Fe5GeSi4 [P212121] by r2SCAN meta-GGA → bulk modulus 186 GPa
Co3MoN4 [I-42m] by r2SCAN meta-GGA → bulk modulus 127 GPa
ordered NiSb0.25As0.75 [Cmcm, #63] by r2SCAN meta-GGA → bulk modulus 141 GPa
Fe9Mn3O16 [Cm, #8] by r²SCAN+U → bulk modulus 173 GPa